Calculated properties

With r2SCAN, we obtain for Al5Ni3Hf2 (space group Cmc21, orthorhombic) a ρ of 7.47 g/cc, a ΔE vs. competing phases of 53 meV atom⁻¹, a cohesive energy (E_coh) of 5.07 eV atom⁻¹ and a density of states at the Fermi level of 0.37 per eV per atom.
With r2SCAN, we obtain for a (110)-oriented Cu3PSe2S2 surface (space group Pmn21, orthorhombic) a valence band maximum below the vacuum level of 4.94 eV.
With HSE06, we obtain for Ga2AgLiTe4 (space group I-4, tetragonal) a calculated minimum vertical gap between the valence and conduction bands of 1.98 eV and a calculated fundamental gap including spin–orbit effects of 1.73 eV.
Calculations on In3AsO7 (space group C2221, orthorhombic) with r2SCAN yield a ΔHf of -1.69 eV atom⁻¹.
With r²SCAN+rVV10, we obtain for a (0001)-oriented WTl6O12 surface (space group R-3, rhombohedral) a valence band maximum below the vacuum level of 7.06 eV.
With r2SCAN, we obtain for La4OsSi5O18 (space group P1) a volume of 14.8 Å3/atom.
With the study of a defect (r²SCAN, against HSE06's band edges), we obtain for gallium replacing germanium in Ag2GeS3 (space group Cmc21, orthorhombic) a defect formation energy for a midgap Fermi level, minimized over the allowed atomic chemical potentials of 0.33 eV.
With r2SCAN, we obtain for a (0001)-oriented surface of Nb2C (niobium subcarbide) (space group P-3m1, trigonal) (remark: on (0001), next to Nb) a dissociation barrier of adsorbed H2 (r2SCAN) of 0.06 eV, an energy of dissociatively adsorbed H2 with adjacent fragments, using the r²SCAN functional of -2.13 eV and a DFT-r2SCAN transition-state energy for bond cleavage in H2 of -0.56 eV.
Calculations on silicocarnotite-type Y2Ca3Si3O12 with r2SCAN yield a volume of 13.0 Å3/atom.
With the study of adsorption in BEEF-vdW (on RPBE's structures), we obtain for the (110) surface of ScCo (space group Pm-3m) a BEEF-vdW ensemble uncertainty in the O adsorption energy of 0.30 eV, a BEEF-vdW ensemble uncertainty in the N adsorption energy of 0.28 eV and a BEEF-vdW ensemble uncertainty in the adsorption energy difference between N and O of 0.32 eV.
With r2SCAN, we obtain for a dilute Sb solute in MnCo8 (space group I4/mmm) a dissolution energy of antimony of 0.64 eV, a Sb solution enthalpy at saturation of 0.85 eV and a volume change per Sb solute atom of 5.7 Å^3.
Calculations on In2CuPS2 (space group I-4m2, tetragonal) with r²SCAN+rVV10 yield a modulus of rigidity of 28 GPa and a Young's modulus of elasticity of 75 GPa.